Relaxed structures from a DFT study of Cu on Zn's site at the perfect screw dislocation in ZnS (F-43m)

They can include metastable forms and reference structures, such as a clean host or a free molecule. Learned potentials proposed many of the starting structures, and made any amorphous part.

The defect in the dipole's cell (CuS288Zn287, charge +1, net moment 2 μB), relaxed in r2SCAN:
576
Lattice="20.1315 -18.6379 1.9058 19.5898 18.6379 -1.9058 0 0 15.2456" pbc="T T T"
Zn 27.187 9.743 -0.756
Zn 24.976 6.638 -0.666
Zn 13.947 9.66 -0.686
S 24.982 8.968 -0.611
S 13.945 11.989 -0.637
S 22.78 5.849 -0.542
Zn 18.361 6.576 -0.531
S 18.363 8.908 -0.542
Zn 20.559 9.704 -0.518
S 20.55 12.035 -0.401
Zn 16.138 12.772 -0.442
Zn 22.744 12.831 -0.438
S 16.096 15.096 -0.193
S 22.697 15.161 -0.209
Zn 18.278 15.903 -0.138
S 1.877 -0.384 0.162
Zn 4.057 0.426 0.214
Zn 37.177 0.355 0.242
Zn 25.157 -2.659 0.279
S 34.988 -0.455 0.329
Zn 11.922 -2.741 0.4
S 8.47 -0.349 0.409
S 4.028 2.751 0.443
S 29.654 -3.4 0.555
Zn 6.218 3.538 0.619
Zn 32.731 3.453 0.624
Zn 30.524 0.352 0.704
S 6.222 5.868 0.668
Zn 29.646 -5.745 0.784
S 30.522 2.679 0.822
S 32.712 5.787 0.776
Zn 8.429 6.614 0.888
Zn 10.629 9.722 0.95
Zn 28.296 6.614 1.009
Zn 9.796 -5.762 1.122
S 10.655 2.684 1.067
S 12.85 5.787 1.123
S 28.292 8.946 1.123
Zn 10.634 0.356 1.159
S 26.087 5.866 1.228
S 15.055 8.888 1.232
S 7.594 -6.559 1.302
Zn 12.863 3.449 1.271
Zn 26.082 3.545 1.265
Zn 15.054 6.556 1.28
Zn 23.869 9.733 1.313
S 9.81 -3.43 1.359
S 17.286 2.684 1.447
S 19.473 5.815 1.382
Zn 21.667 6.612 1.366
S 21.67 8.943 1.382
Zn 17.253 9.672 1.362
S 23.863 12.065 1.446
Zn 31.783 -2.74 1.502
S 28.363 -0.302 1.527
S 23.895 2.756 1.462
Zn 19.477 3.485 1.492
S 17.246 12.002 1.46
Zn 19.437 12.801 1.518
Zn 5.292 -2.666 1.632
S 15.135 -0.454 1.573
Zn 17.32 0.355 1.663
Zn 23.969 0.439 1.726
S 19.391 15.128 1.745
Zn 21.576 15.934 1.726
S 21.781 -0.375 1.763
S 19.675 -3.503 2.066
Zn 15.258 -2.76 2.077
Zn 21.858 -2.697 2.089
S 5.167 -0.359 2.103
S 38.296 -0.417 2.118
Zn 0.763 0.39 2.09
S 26.288 -3.428 2.238
Zn 19.748 -15.153 2.316
S 17.521 -6.631 2.348
Zn 19.711 -5.832 2.291
S 13.087 -3.554 2.311
Zn 28.451 -2.588 2.325
Zn 33.847 0.316 2.282
Zn 7.337 0.449 2.318
S 17.554 -15.953 2.361
S 19.742 -12.821 2.425
Zn 21.937 -12.025 2.441
S 21.941 -9.69 2.426
Zn 17.524 -8.962 2.446
S 24.135 -6.561 2.364
Zn 15.327 -12.079 2.526
Zn 24.137 -8.898 2.496
Zn 26.332 -5.774 2.481
S 31.665 -0.516 2.488
S 33.827 2.655 2.501
S 7.333 2.768 2.536
S 15.327 -9.748 2.575
Zn 13.107 -5.87 2.551
S 28.558 -9.685 2.684
S 30.759 -6.575 2.729
Zn 31.6 6.574 2.708
Zn 29.384 3.458 2.764
S 9.539 5.819 2.823
Zn 10.905 -8.918 2.856
Zn 9.536 3.482 2.928
S 29.393 5.795 2.884
S 11.737 8.921 2.885
S 10.904 -6.583 2.982
Zn 11.743 6.583 3.001
S 27.181 2.696 3.131
Zn 13.946 9.661 3.125
Zn 27.185 9.74 3.056
Zn 32.966 -5.871 3.162
Zn 6.474 -5.787 3.24
S 11.809 -0.517 3.217
S 13.97 2.655 3.209
S 16.163 5.782 3.202
Zn 24.976 6.632 3.151
S 24.981 8.962 3.202
S 13.944 11.99 3.173
Zn 16.166 3.448 3.331
S 22.778 5.849 3.27
Zn 18.36 6.576 3.281
S 18.362 8.908 3.27
Zn 20.557 9.704 3.295
S 32.941 -3.554 3.402
Zn 8.591 -2.621 3.421
Zn 13.984 0.313 3.429
Cu 27.234 0.427 3.402
S 20.591 2.719 3.412
Zn 22.778 3.522 3.363
S 20.549 12.035 3.411
Zn 16.138 12.772 3.369
Zn 22.744 12.831 3.374
S 6.422 -3.45 3.489
Zn 35.116 -2.762 3.636
S 18.45 -0.415 3.599
Zn 20.633 0.394 3.63
S 16.097 15.096 3.617
S 22.696 15.16 3.602
S 25.097 -0.318 3.666
Zn 18.279 15.903 3.673
Zn 18.552 -2.734 3.948
S 16.374 -3.54 4.001
S 22.987 -3.458 4.024
S 1.876 -0.385 3.973
Zn 4.057 0.425 4.026
Zn 25.172 -2.642 4.105
S 34.979 -0.457 4.143
Zn 37.171 0.354 4.054
S 20.859 -15.92 4.209
S 20.826 -6.594 4.21
Zn 16.407 -5.866 4.25
Zn 23.019 -5.796 4.249
Zn 11.921 -2.742 4.21
S 8.47 -0.349 4.221
Zn 16.438 -15.187 4.287
Zn 23.049 -15.12 4.258
S 23.046 -12.788 4.349
Zn 18.63 -12.06 4.338
S 18.634 -9.726 4.349
Zn 20.829 -8.929 4.324
S 4.027 2.75 4.254
S 16.432 -12.854 4.416
S 25.248 -9.667 4.417
S 14.217 -6.651 4.446
S 27.45 -6.556 4.415
S 29.664 -3.43 4.362
Zn 32.714 3.444 4.435
Zn 6.217 3.536 4.43
Zn 25.243 -12.002 4.466
Zn 14.215 -8.98 4.494
Zn 30.468 0.345 4.519
S 6.222 5.866 4.479
Zn 27.452 -8.897 4.564
Zn 29.653 -5.768 4.594
S 30.499 2.669 4.633
S 32.705 5.779 4.587
S 12.006 -9.728 4.731
Zn 8.429 6.611 4.7
Zn 28.292 6.603 4.819
Zn 10.63 9.717 4.762
Zn 9.795 -5.764 4.934
S 10.655 2.683 4.879
S 12.849 5.786 4.934
S 28.289 8.937 4.933
Zn 10.635 0.355 4.971
S 26.091 5.829 5.029
S 15.054 8.888 5.043
S 7.593 -6.562 5.114
Zn 12.863 3.448 5.083
Zn 26.087 3.493 5.062
Zn 15.053 6.555 5.092
Zn 23.868 9.732 5.124
S 9.809 -3.431 5.171
S 19.472 5.814 5.194
Zn 21.666 6.612 5.178
S 21.669 8.942 5.194
Zn 17.252 9.672 5.173
Zn 31.779 -2.747 5.313
S 28.298 -0.397 5.276
S 17.285 2.683 5.258
S 23.887 2.746 5.272
Zn 19.477 3.484 5.305
S 17.245 12.003 5.271
S 23.862 12.064 5.258
Zn 19.437 12.801 5.329
Zn 5.291 -2.666 5.443
S 15.133 -0.455 5.384
Zn 17.318 0.354 5.473
Zn 23.915 0.427 5.526
Zn 21.576 15.934 5.538
S 21.743 -0.384 5.561
S 19.391 15.128 5.556
S 19.667 -3.509 5.875
Zn 15.257 -2.761 5.888
Zn 21.849 -2.705 5.899
S 5.166 -0.36 5.914
S 38.295 -0.418 5.928
Zn 0.761 0.389 5.901
Zn 19.745 -15.156 6.127
Zn 19.706 -5.838 6.102
S 13.086 -3.556 6.122
S 26.288 -3.454 6.051
Zn 28.464 -2.647 6.144
Zn 33.822 0.314 6.091
Zn 7.337 0.448 6.129
S 17.55 -15.955 6.172
S 19.739 -12.824 6.236
S 21.937 -9.694 6.237
S 17.517 -6.635 6.159
S 24.13 -6.569 6.176
Zn 15.321 -12.084 6.337
Zn 21.935 -12.028 6.252
Zn 17.521 -8.966 6.257
Zn 24.134 -8.906 6.307
Zn 26.33 -5.795 6.292
S 31.63 -0.517 6.295
S 33.818 2.652 6.31
S 7.333 2.767 6.348
S 15.323 -9.753 6.386
Zn 13.105 -5.872 6.362
S 28.558 -9.689 6.496
S 30.761 -6.583 6.544
Zn 31.604 6.58 6.521
Zn 29.395 3.477 6.589
S 9.538 5.818 6.635
Zn 10.901 -8.923 6.667
Zn 9.536 3.481 6.74
S 29.4 5.81 6.697
S 11.737 8.918 6.699
S 10.902 -6.588 6.793
Zn 11.743 6.581 6.813
Zn 13.945 9.661 6.936
Zn 27.185 9.737 6.866
Zn 32.965 -5.87 6.973
S 11.809 -0.518 7.029
S 13.97 2.655 7.021
S 27.196 2.742 6.969
S 16.162 5.782 7.014
Zn 24.982 6.619 6.952
S 24.983 8.953 7.007
S 13.944 11.99 6.984
Zn 6.473 -5.788 7.051
Zn 16.167 3.448 7.143
S 22.781 5.845 7.079
Zn 18.359 6.576 7.093
S 18.361 8.908 7.082
Zn 20.557 9.704 7.106
S 32.941 -3.551 7.212
Zn 8.59 -2.621 7.232
Zn 13.984 0.313 7.241
Zn 27.193 0.425 7.196
S 20.592 2.717 7.223
Zn 22.78 3.519 7.177
S 20.548 12.035 7.222
Zn 16.137 12.773 7.181
Zn 22.743 12.831 7.185
S 6.422 -3.451 7.3
Zn 35.117 -2.762 7.446
S 18.445 -0.416 7.411
S 25.025 -0.367 7.441
Zn 20.627 0.392 7.447
S 16.097 15.098 7.428
S 22.696 15.16 7.414
Zn 18.279 15.904 7.484
S 16.372 -3.541 7.812
S 22.966 -3.479 7.834
Zn 18.55 -2.735 7.759
S 1.876 -0.385 7.783
Zn 4.057 0.425 7.837
Zn 25.149 -2.675 7.906
S 34.973 -0.456 7.945
Zn 37.166 0.353 7.861
S 20.857 -15.921 8.02
S 20.817 -6.604 8.021
Zn 11.921 -2.743 8.022
S 8.47 -0.35 8.033
Zn 16.431 -15.191 8.097
Zn 23.048 -15.121 8.069
Zn 18.626 -12.064 8.149
Zn 20.824 -8.937 8.136
Zn 16.407 -5.866 8.061
Zn 23.009 -5.81 8.061
S 4.027 2.749 8.065
S 16.428 -12.858 8.226
S 23.045 -12.79 8.16
S 18.629 -9.731 8.16
S 25.247 -9.67 8.228
S 27.45 -6.562 8.228
S 29.669 -3.439 8.176
Zn 6.217 3.536 8.242
Zn 25.242 -12.004 8.277
Zn 14.216 -8.978 8.305
S 14.217 -6.65 8.257
Zn 32.723 3.45 8.251
S 6.221 5.865 8.291
Zn 27.452 -8.902 8.376
Zn 29.653 -5.775 8.408
Zn 30.489 0.358 8.369
S 32.709 5.785 8.4
S 12.008 -9.723 8.543
S 30.513 2.682 8.452
Zn 8.429 6.611 8.511
Zn 28.295 6.611 8.632
Zn 10.629 9.716 8.575
Zn 9.794 -5.765 8.744
S 10.655 2.683 8.691
S 12.849 5.787 8.747
S 28.291 8.945 8.745
Zn 10.635 0.355 8.783
S 26.089 5.854 8.847
S 7.593 -6.564 8.924
Zn 12.863 3.448 8.895
Zn 26.085 3.526 8.89
Zn 15.053 6.555 8.904
S 15.053 8.888 8.855
Zn 23.871 9.729 8.93
S 9.809 -3.432 8.982
S 19.474 5.813 9.005
Zn 21.669 6.61 8.989
S 21.671 8.941 9.003
Zn 17.252 9.673 8.985
Zn 31.787 -2.742 9.128
S 28.327 -0.357 9.113
S 17.287 2.683 9.07
S 23.894 2.745 9.083
Zn 19.479 3.483 9.118
S 17.244 12.004 9.083
S 23.863 12.062 9.067
Zn 19.436 12.802 9.141
S 15.134 -0.455 9.197
Zn 5.291 -2.666 9.255
Zn 17.319 0.353 9.288
Zn 23.92 0.425 9.33
Zn 21.576 15.935 9.35
S 21.743 -0.385 9.373
S 19.39 15.129 9.368
S 19.663 -3.51 9.687
Zn 15.257 -2.761 9.7
Zn 21.845 -2.705 9.71
S 5.166 -0.359 9.725
S 38.294 -0.416 9.735
Zn 0.761 0.39 9.71
Zn 19.744 -15.157 9.938
Zn 19.705 -5.838 9.914
S 13.086 -3.554 9.933
S 26.283 -3.453 9.857
Zn 28.451 -2.626 9.926
Zn 33.843 0.316 9.906
Zn 7.336 0.449 9.941
S 17.548 -15.956 9.981
S 19.738 -12.825 10.047
S 21.937 -9.696 10.048
S 17.516 -6.635 9.971
S 24.13 -6.571 9.987
Zn 15.324 -12.082 10.149
Zn 21.934 -12.03 10.063
Zn 17.521 -8.966 10.068
Zn 24.134 -8.907 10.118
Zn 26.33 -5.792 10.102
S 31.665 -0.519 10.116
S 33.828 2.655 10.123
S 15.324 -9.751 10.198
Zn 13.106 -5.871 10.174
S 7.333 2.768 10.159
S 28.558 -9.69 10.309
Zn 31.608 6.585 10.333
S 30.762 -6.584 10.358
Zn 29.4 3.486 10.403
S 9.538 5.82 10.447
Zn 10.903 -8.919 10.479
S 29.402 5.818 10.51
S 11.735 8.922 10.513
S 10.903 -6.584 10.604
Zn 9.535 3.483 10.551
Zn 11.742 6.584 10.626
Zn 13.946 9.66 10.748
Zn 27.186 9.742 10.678
Zn 32.967 -5.874 10.786
S 11.81 -0.517 10.842
S 13.971 2.655 10.833
S 27.198 2.764 10.789
S 16.164 5.782 10.825
Zn 24.979 6.633 10.767
S 24.983 8.964 10.821
S 13.944 11.989 10.798
Zn 6.473 -5.788 10.862
S 22.782 5.846 10.891
Zn 18.361 6.575 10.904
S 18.363 8.908 10.892
Zn 20.559 9.704 10.916
S 32.945 -3.557 11.025
Zn 8.591 -2.621 11.043
Zn 27.201 0.449 11.021
S 20.596 2.717 11.036
Zn 16.168 3.448 10.955
Zn 22.784 3.518 10.986
S 20.549 12.035 11.033
Zn 16.136 12.772 10.993
Zn 22.744 12.83 10.995
S 6.422 -3.451 11.111
Zn 13.986 0.313 11.055
S 18.448 -0.416 11.225
S 25.034 -0.36 11.249
S 16.096 15.097 11.242
S 22.696 15.16 11.225
Zn 35.119 -2.761 11.259
Zn 20.632 0.391 11.26
Zn 18.278 15.904 11.297
S 16.373 -3.54 11.624
S 22.968 -3.477 11.644
Zn 18.551 -2.735 11.572
S 1.876 -0.384 11.594
Zn 4.057 0.426 11.648
Zn 25.15 -2.667 11.712
Zn 37.178 0.355 11.674
S 20.857 -15.92 11.83
S 20.819 -6.602 11.832
Zn 11.922 -2.741 11.834
S 34.99 -0.456 11.76
S 8.47 -0.349 11.844
Zn 16.437 -15.188 11.91
Zn 23.048 -15.121 11.88
Zn 20.826 -8.935 11.947
Zn 16.408 -5.865 11.873
Zn 23.011 -5.808 11.87
S 4.027 2.751 11.877
S 16.432 -12.855 12.038
S 23.046 -12.789 11.971
Zn 18.629 -12.062 11.961
S 18.631 -9.729 11.972
S 25.248 -9.669 12.04
S 27.45 -6.558 12.039
S 29.667 -3.429 11.98
Zn 25.243 -12.003 12.088
Zn 14.218 -8.975 12.117
S 14.218 -6.648 12.069
Zn 6.217 3.538 12.053
Zn 32.729 3.452 12.06
S 6.222 5.868 12.103
Zn 27.452 -8.898 12.187
Zn 29.651 -5.764 12.215
Zn 30.501 0.358 12.169
S 32.713 5.787 12.211
S 30.519 2.683 12.261
Zn 8.429 6.615 12.323
S 12.01 -9.719 12.355
Zn 28.296 6.617 12.444
Zn 10.627 9.726 12.388
S 10.655 2.684 12.502
Zn 9.796 -5.763 12.556
Zn 10.635 0.356 12.594
S 12.85 5.787 12.558
S 28.292 8.95 12.557
S 7.594 -6.559 12.736
Zn 12.863 3.449 12.706
Zn 26.084 3.54 12.703
S 26.088 5.866 12.662
Zn 15.054 6.555 12.715
S 15.055 8.887 12.667
Zn 23.869 9.734 12.744
S 9.811 -3.43 12.793
S 19.474 5.813 12.816
Zn 21.669 6.611 12.799
S 21.671 8.942 12.815
Zn 17.253 9.672 12.796
Zn 31.784 -2.747 12.935
S 28.336 -0.344 12.934
S 17.289 2.684 12.882
S 23.897 2.749 12.896
Zn 19.481 3.483 12.928
S 17.245 12.003 12.894
S 23.863 12.066 12.879
S 15.138 -0.453 13.01
Zn 19.437 12.801 12.952
Zn 5.291 -2.666 13.066
Zn 17.325 0.354 13.103
Zn 23.934 0.428 13.143
S 21.755 -0.382 13.188
S 19.391 15.128 13.18
Zn 21.576 15.934 13.161
S 19.667 -3.507 13.499
Zn 15.259 -2.76 13.513
Zn 21.85 -2.703 13.521
S 5.166 -0.359 13.536
Zn 0.764 0.391 13.524
S 38.299 -0.416 13.551
Zn 19.748 -15.154 13.75
Zn 19.707 -5.836 13.725
S 13.088 -3.553 13.746
S 26.282 -3.446 13.666
Zn 28.447 -2.614 13.727
Zn 33.854 0.318 13.714
S 17.554 -15.953 13.794
S 17.518 -6.633 13.782
S 24.131 -6.568 13.797
Zn 7.336 0.45 13.752
S 19.741 -12.823 13.859
Zn 21.936 -12.027 13.875
S 21.939 -9.693 13.86
Zn 17.524 -8.964 13.88
Zn 24.135 -8.903 13.929
Zn 26.33 -5.785 13.911
S 31.675 -0.517 13.921
S 33.833 2.657 13.934
Zn 15.327 -12.08 13.96
S 15.327 -9.748 14.009
Zn 13.107 -5.869 13.986
S 7.333 2.769 13.97
S 28.557 -9.684 14.121
Zn 31.61 6.587 14.142
S 30.756 -6.57 14.173
Zn 29.407 3.49 14.209
Zn 10.905 -8.915 14.291
S 9.539 5.821 14.258
S 29.405 5.821 14.32
S 11.737 8.922 14.321
S 10.905 -6.581 14.417
Zn 9.536 3.483 14.362
Zn 11.743 6.584 14.436
Zn 32.966 -5.872 14.598
S 13.97 2.656 14.644
S 27.202 2.775 14.599
S 16.163 5.783 14.637
Zn 6.474 -5.787 14.674
S 11.809 -0.516 14.652
S 32.939 -3.555 14.838
Zn 27.223 0.465 14.847
S 20.597 2.718 14.848
Zn 16.167 3.449 14.765
Zn 22.783 3.521 14.795
S 6.423 -3.449 14.923
Zn 8.591 -2.62 14.855
Zn 13.985 0.313 14.864
S 18.46 -0.413 15.04
Zn 35.115 -2.761 15.072
S 25.054 -0.35 15.07
Zn 20.648 0.392 15.076
S 16.377 -3.538 15.437
Zn 18.556 -2.732 15.384
S 22.974 -3.471 15.456
S 20.86 -15.919 15.643
S 20.822 -6.598 15.644
Zn 16.442 -15.186 15.721
Zn 23.05 -15.119 15.692
Zn 16.41 -5.863 15.684
Zn 23.014 -5.803 15.681
S 16.434 -12.853 15.85
S 23.048 -12.787 15.783
Zn 18.632 -12.06 15.772
S 18.633 -9.727 15.783
Zn 20.828 -8.932 15.759
Zn 25.244 -11.999 15.9
S 25.249 -9.664 15.852
Zn 14.22 -8.974 15.928
S 14.22 -6.646 15.88
S 27.449 -6.547 15.852
Zn 27.452 -8.891 15.999
S 12.012 -9.717 16.166
